DFT results

Task: estimate the r2SCAN on r2SCAN+rVV10 geometries result for a freestanding (112)-oriented tetragonal HfO<sub>2</sub> (P42/nmc) thin film with a thickness of 8 cation layers (planes indexed in a 3.6 Å × 3.6 Å × 5.2 Å cell, peroxide-type O adatom coverage of 1 per 36 Å² cell on each face) (remark: not checked against measurements).
Answer: magnitude of the difference between its faces' vacuum levels 0.00 eV

Task: estimate the PBEsol on HSE06 geometries result for a pair made of a magnesium dopant on a silicon site and a sulfur dopant on an oxygen site in alpha-quartz SiO<sub>2</sub> (charge -1, spin 1/2, about C1 symmetry, nucleus: S with 1 Si at 2.08 Å and 1 Mg at 2.53 Å, part of the defect and with the most spin) (remark: the sign means little, as η is near 1).
Answer: quadrupole coupling eQVzz/h of ³³S -32.8 MHz